Crystal & Symmetry & Method & Bulk modulus B [GPa] \\
\hline
TaCu2Al & P4/mmm & SevenNet-l3i5 (machine-learned potential) & 155 \\
CuAuIn & Imma & r²SCAN & 93 \\
ordered Cd0.75Hg0.25S0.75Te0.25 & Cm & Stillinger-Weber (force field) & 57 \\
MgAuCuGa & F-43m & GGA-PBEsol & 106 \\
Sc3Pd2Ru & P4/mmm & GGA-PBEsol & 134 \\
Ni2PdSn & P4/mmm & GGA-PBEsol & 185 \\
Co2MoSi3 & P-4m2 & HSE06 & 218 \\
SrCuRuGe2 & I-4m2 & HSE06 & 63 \\
CaGaAlS4 & P4/nbm & CAM-B3LYP & 41 \\
Ta2VCo2Cu & C2/m & GGA-PBEsol & 241 \\
RbCN & Pmmn & GGA-PBEsol & 15 \\
BaZn2AgGa & I4mm & PET-OMAD-S (machine-learned potential) & 52 \\
SrTiN2 & I-42d & PET-OMat-S (machine-learned potential) & 96 \\
CoSc3N & Pm-3m & PET-OMat-S (machine-learned potential) & 104 \\
Hg2GeTe4 & I-4 & GGA-PBEsol & 32 \\
Sc5C3N & P6_3mc & PET-MAD-S 1.6 (machine-learned potential) & 117 \\